First-principles data

When a single gas-phase pair of neutral La and Ir atoms (lowest electronic state found, relative to the separate atoms) is calculated with scalar-relativistic ωB97M-V (remark: not checked against measurements; lacks spin-orbit coupling, which matters here), the interaction energy (1.1 Å apart) is 195.2 eV, the interaction energy (1.2 Å apart) is 118.4 eV, the interaction energy (1.3 Å apart) is 70.80 eV, the interaction energy (1.4 Å apart) is 41.01 eV, the interaction energy (1.5 Å apart) is 22.22 eV and the interaction energy (1.6 Å apart) is 10.39 eV.
When a single gas-phase pair of neutral Cu and Cs atoms (lowest electronic state found, relative to the separate atoms) is calculated with scalar-relativistic LDA (remark: not checked against measurements), the interaction energy (2.4 Å apart) is -1.829 eV.